Formula; Space group; Case; Method; Remark; Result
NiTa2Si2 (001) surface; C2/m; 8.0-Å-thick slab; r²SCAN+rVV10; doubtful: it includes the strain energy of another functional's geometry; surface energy 2.8 J/m²
Au4Y; C2/m; -; GGA-PBEsol; doubtful: it relaxed to a cell whose proportions differ from the given one's by over 8%; formation energy -0.6 eV per atom
PtSbSe (100) surface; Pmn21; 10.2-Å-thick slab; optB88-vdW; doubtful: it includes the strain energy of another functional's geometry; surface energy 0.9 J/m²
Cu7Si; Immm; -; GGA-PBEsol; -; volume 11 Å³ per atom
NbTa2P3; -; (10-10)-oriented slab, thickness ≈ 10 Å, indexed as {11-20} in the underlying hexagonal cell, Ti substituted for the outermost Ta; r2SCAN meta-GGA; -; work function 3.9 eV
Co5Pd; P-3m1; Ag substituting for Pd, 25% Ag; r2SCAN meta-GGA; -; "lattice constant a 2.553 Å; lattice constant c 24.72 Å; mean distance from the doped site to its 12 nearest neighbours 2.711 Å; change in volume per atom 0.714 %"
Y5Sb3; P63/mcm; neutral antimony vacancy (V_Sb), 32-atom supercell, Sb-rich conditions; SOGGA11; doubtful: it includes the strain energy of another functional's geometry; formation energy 4.1 eV
V2TaSi6 (001) surface; C222; 19.2-Å-thick slab; GGA-PBEsol; -; density of states within about 0.2 eV of the Fermi level 0.559 states/eV per atom
Pd5In6; C2/m; neutral In vacancy (12-fold site), 33-atom cell, Pd-rich; r²SCAN+D3(BJ)-ATM; -; formation energy 0.5 eV
AgNbHf2; P4/mmm; neutral hafnium-on-niobium antisite defect (Hf_Nb), 32 atoms per supercell; HSE06 hybrid DFT; -; density of states within about 0.4 eV of the Fermi level 0.836 states/eV per atom
LaO2; Immm; (010) surface, 13.2 Å film; GGA-PBEsol; -; surface energy 0.6 J/m²
GeSiCSn; Pm; neutral tin vacancy (V_Sn) (site 2 of 2), relative to the pure elements, supercell of 32 atoms; r2SCAN meta-GGA; -; formation energy 0.5 eV
MgLa3Ce3Sn; P-4m2; -; DFT-LDA; -; largest spin moment on one atom 0.618 μB
Zn5MgSe4Te2; P31m; antimony substituting for selenium (Sb_Se) (site 1 of 2), on 1 of 12 sublattice sites; GGA-PBEsol; -; substitution energy 2.6 eV
Mo2RhNi; Pmmm; (110) surface, 4.4 Å film; HSE06 hybrid DFT; -; density of states within about 0.2 eV of the Fermi level 0.594 states/eV per atom
half-Heusler PdZrGe (110) surface; -; 4.3-Å-thick slab; LAK; doubtful: it includes the strain energy of another functional's geometry; surface energy 1.5 J/m²
SnZnCoRh (110) surface; F-43m; 4.3-Å-thick slab; SevenNet-0 (machine-learned potential); -; surface energy 1.1 J/m²
Sn4AuCo2; R-3m; nickel substituting for cobalt (Ni_Co), on 1 of 8 sublattice sites; GGA-PBEsol; -; substitution energy -0.5 eV
TiGeN2O; Cc; (010) surface, 9.0 Å film; HSE06 hybrid DFT; -; surface energy 1.5 J/m²
CsTiO6I; P312; (11-20) surface, 10.4 Å film; r²SCAN+D3(BJ); -; electron affinity 5.2 eV
Al3BP3As; Pmm2; selenium substituting for arsenic (Se_As), on 1 of 4 sublattice sites; M06-SX; doubtful; "net spin moment of the cell 0.000 μB; largest spin moment on one atom 0.000 μB"
ScF3; Pm-3m; -; DFT-LDA; doubtful; hole mass (harmonic mean over directions) 3.335 m_e
HfSi2C3 (100) surface; Imm2; 4.8-Å-thick slab; HSE06 hybrid DFT; -; computed band gap 0.5 eV
Sc4Al3N7; C2/m; Cd substituting for Al (site 1 of 2), 1 in 9; r²SCAN+SOC; -; "computed widest gap near the Fermi level 1.320 eV; computed gap between filled and empty levels 0.000 eV"